r2SCAN+rVV10 gives monoclinic aluminum telluride (C2/m) a cell volume per atom of 33.0 A^3/atom.